The C_i–C_i center in diamond cubic silicon was studied in HSE06, where its net spin moment (charge 0) equals 0 μB. The Sn_Ga–V_O center in β-gallium(III) oxide [C2/m] was studied in HSE06, where its net spin moment (charge +1) equals 0 μB. Al on Si's site next to C on O's site in α-quartz SiO2 [P3221] was studied in HSE06 (remark: Al_Si–C_O(-1) is lower with its parts further apart), where its net spin moment (charge -1) equals 2 μB. As on C's site next to As on C's site in C [Fd-3m] was studied in HSE06 (remark: As_C–As_C(0) is lower with its parts further apart), where its net spin moment (charge 0) equals 0 μB.